At the r²SCAN+rVV10 level, one W atom on free-standing pristine monolayer InSe (at the transition state for passing through) shows a deformation energy of the sheet of 0.28 eV.
At the PBE0-D3(BJ)//ωB97X-D3(BJ) level, the reactant complex of the gas-phase oxygen transfer Ir(acac) + N2O → IrO(acac) + N2 (singlet; acac: acetylacetonate) (remark: not checked against measurements; strong spin-orbit coupling is left out) shows an enthalpy change from the free reactants at 298 K of -153.6 kJ mol⁻¹.
At the r²SCAN ΔSCF level, an O atom (of a hydroxyl; neighbours Zn at 2.00 Å (which has 5 O), Zn at 2.07 Å (4 O), In at 2.16 Å (6 O); H at 0.994 Å; 0.99 Å from the defect) at interstitial H (charge +1; as a hydroxyl; nearest metals Zn at 2.3 Å, Zn at 2.4 Å, Zn at 2.5 Å, In at 2.5 Å and In at 2.7 Å) in InGaZnO<sub>4</sub> in the amorphous state (remark: a learned potential made the glass; without the cell's charged background, about 0.2 eV higher per unit of positive charge) shows an O 1s chemical shift in binding energy, referenced to the average of all O sites in the defect-free film of 1.13 eV.
At the HSE06 level, the carbon–phosphorus complex (C<sub>N</sub>–P<sub>Si</sub>) in β-Si<sub>3</sub>N<sub>4</sub> (most stable configuration of each charge state) (remark: the pair may not be bound; not checked against measurements) shows an ε(0/-2) − E<sub>VBM</sub> at ΔV/V = -1.5% (hydrostatic) of 4.872 eV, an ε(0/-2) − E<sub>VBM</sub> at ΔV/V = +1.5% (hydrostatic) of 4.733 eV, a Fermi level above E<sub>V</sub> at which the stable charge state changes between 0 and -2, with -2% biaxial strain in the (001) plane of 4.996 eV, a Fermi level above E<sub>V</sub> at which the stable charge state changes between 0 and -2, with +2% biaxial strain in the (001) plane of 4.554 eV, a CTL (0/-2) from the valence band edge at -1% strain, [100] uniaxial loading, most favourable orientation of 4.810 eV and a CTL (0/-2) from the valence band edge at +1% strain, [100] uniaxial loading, most favourable orientation of 4.759 eV.
At the scalar-relativistic r²SCAN level, the isolated neutral P–Ba diatomic system (lowest state found, φ defined by V(r) = (Z_1Z_2e²/4πε_0r)φ(r)) (remark: not checked against measurements) shows a φ(r = 0.25 Å) of 0.180, a φ(r = 0.3 Å) of 0.144, a φ(r = 0.35 Å) of 0.113, a φ(r = 0.4 Å) of 0.0907, a φ(r = 0.45 Å) of 0.0740 and a φ(r = 0.5 Å) of 0.0616.
At the r²SCAN ΔSCF level, the aluminum–zinc complex (Al<sub>Si</sub>–Zn<sub>Si</sub>) in c-Si (charge -1, atom: Zn with 3 Si at 2.32 to 2.33 Å and 1 Al at 2.75 Å, part of the defect) (remark: such values missed their lab check, which had only other elements; one k-point can split like atoms by about 0.3 eV) shows an initial-state contribution to the Zn 2p core-level shift relative to substitutional Zn on the Si site in charge state -2 of 0.90 eV.
At the RPBE on r²SCAN geometries level, V substituting for Al at the (110) antiphase boundary in AlIr in #221 (1/2[1-11] translation, with the structure then moved off ideal parallel to the fault plane) (remark: not checked against measurements; the guest's magnetic state differs between sites) shows a segregation energy at the site closest to the fault plane (negative = bound) of -0.492 eV.
At the PBE0-D3(BJ)/SMD//B3LYP-D4 level, the aqueous cleavage of the Si-O bond of Si(OH)3-OCH3 (a cluster model of deposited SiO2) by HF with H3O⁺ (associative reaction path, 1 M etchant as a preformed complex, 3 added explicit waters) (remark: this method missed its lab check) shows a Gibbs free energy of the reactant complex relative to the separated reactants at 25 °C of 17.8 kJ mol⁻¹, a first transition-state Gibbs energy referenced to infinitely separated reactants (silicon–fluorine bond formation and 3 hydrogen transfers, 25 °C) of 59.2 kJ mol⁻¹, a relative Gibbs energy of the intermediate adduct (25 °C, separated reactants taken as zero) of 15.6 kJ mol⁻¹, a free energy of the second transition state (Si–O bond breaking) relative to the isolated reactants at 25 °C of 21.6 kJ mol⁻¹ and a G(product complex) − G(separated reactants) at 25 °C of -15.5 kJ mol⁻¹.
At the r²SCAN on HSE06 geometries level, a vacancy of Hf in HfZrO4 in Pc (polar orthorhombic phase, Hf and Zr in alternate (001) planes, charge -1, spin 1/2, about C1 symmetry, nucleus: Zr with 7 O at 2.02 to 2.42 Å, 2.42 Å from the atom with the most spin) (remark: the state is in doubt; the isotropic part lacks core polarization; in a test radical the isotropic part was over 25% off the all-electron value) shows a Zr-91 spin-dipolar hyperfine constant A<sub>dip</sub> (A∥ = A<sub>iso</sub> + 2A_dip) of -1.63 MHz.
At the ωB97M-V//ωB97X-D3(BJ) level, dissociative ionization of gaseous ZrO<sub>2</sub> into ZrO + O⁺ + 2 e⁻ by electron impact (remark: not checked against measurements; a ground state's spin is unsure; spin-contaminated) shows a thermochemical reaction threshold ΔE(0 K) of 20.18 eV.
At the optB88-vdW//rev-vdW-DF2 level, IrH(PF<sub>3</sub>) on Ir(111) (remark: the same calculation in rev-vdW-DF2 missed its lab check; some starts fell apart, so it may be short-lived) shows an energy of formation from Ir(s), HF(g), PH<sub>3</sub>(g) and H<sub>2</sub>(g) of -2.33 eV.
According to r²SCAN+rVV10, the reaction Hf(NEtMe)4 → C12H31HfN4* + H* (by C-H scission; Hf(NEtMe)4 = tetrakis(ethylmethylamido)hafnium) at a full inhibitor layer of butanal (bound by butanal → C4H7O* + ½ H2; 4.0 per nm²) on bare W(110) surface (1.48 nm² surface unit cell) (remark: not checked against measurements) has a reaction energy with the products still adsorbed, referenced to the separated reactants of 0.75 eV.
According to RPBE//r²SCAN+rVV10, a rearranged form of bare β-Ga2O3(010), after replacing 5.1 O per nm² by S (surface unit cell of 1.37 nm²) has a vacuum-level shift ΔE<sub>vac</sub> from the unmodified surface, with the slab-interior potential as reference of 0.16 eV.
At the r²SCAN-D4//PBE0-D3(BJ) level, the gas-phase reaction Al(OEt)3 → Al(OEt)2 + OEt (remark: not checked against measurements) shows a BDE_298 of 445.7 kJ mol⁻¹.
According to rev-vdW-DF2, the CH<sub>3</sub>N(C)CH<sub>2</sub>CH<sub>2</sub>N(CH)CH<sub>3</sub> adsorbate on the Al/Co-terminated CoAl(110) facet has a shortest interfacial C–Co bond, adsorbate C to surface Co of 1.85 Å, a shortest interfacial C–Al bond, adsorbate C to surface Al of 2.32 Å, a shortest interfacial N–Al bond, adsorbate N to surface Al of 2.05 Å, a longest C-N bond length in the adsorbate of 1.52 Å and a C–C bond distance in the adsorbate of 1.55 Å.
According to transition-state theory on rev-vdW-DF2//r²SCAN+rVV10, the reaction Ru(chd)(CO)3 → Ru(chd)(CO)2* + CO* (Ru(chd)(CO)3 = tricarbonyl(1,3-cyclohexadiene)ruthenium) at a full inhibitor layer of butanethiol (bound by BuSH → C4H9S* + ½ H2; 5.7 per nm²), less one molecule per cell, on bare Ru(0001) surface (surface cell area 1.57 nm², p = 10 Pa) (remark: not checked against measurements; from a constrained structure, not a true saddle; other bonds change too; the inhibitors move aside, over an unknown barrier; the top may be a constrained point on the way into the layer; with estimated vibrations) has a lg(r<sub>net</sub> / s⁻¹) per site, competing pathways excluded, T = 150 °C of -18.8, a lg(r<sub>net</sub> / s⁻¹) per site, competing pathways excluded, T = 250 °C of -15.9 and a lg(r<sub>net</sub> / s⁻¹) per site, competing pathways excluded, T = 350 °C of -13.9.